Experimentally, PbF2 (cubic, Fm-3m) at ambient pressure has a band gap of 5.0 eV. According to GW (G0W0@PBEsol), PbF$_2$ in No. 225 (under 5 GPa) has a computed smallest valence-to-conduction band gap at the same k-point of 6.583 eV.

At the BLYP level, Hf$_2$CN in No. 160 shows a V/N of 15.8 Å³/atom.

At the DFT-PBEsol level, 2H delafossite AgInO$_2$ shows an incompressibility of 124 GPa.

At the DFT-PBE level, RuNi in No. 123 shows a density of electronic states g(E) within roughly 0.2 eV on either side of the Fermi level of 1.424 states/eV per atom, a free-carrier plasma energy averaged over all directions of 7.265 eV, an unscreened plasma energy in the basal plane of 7.465 eV, an ω$_p$ ∥ c of 6.849 eV, an orientation-averaged ρλ product of 4.516 10⁻¹⁶ Ω m² and a resistivity–mean free path product in the basal plane of 4.461 10⁻¹⁶ Ω m².